Calculated properties

Q: What does DFT (PBEsol) give for Sr2NiO3I (space group P4/nmm, no. 129)?
A: The B_0 is 37 GPa.

Q: What does rev-vdW-DF2 give for ZrMo2O8 (space group P-3m1, no. 164) (remark: doubtful: the cell is unstable against strain in DFT)?
A: The B_0 is 31 GPa.
When ZrMo2O8 (α, P-31c) is measured, the bulk modulus is 17 GPa.

Task: estimate the DFT (PBEsol) result for Rh2Al2Sn (space group P-3m1, no. 164) (on the lattice of Rh2In2Sn).
Answer: B_0 81 GPa

Q: What does HISS give for ordered Cs0.5K0.5MgSb0.75As0.25 (space group I4mm, no. 107)?
A: The B_0 is 20 GPa.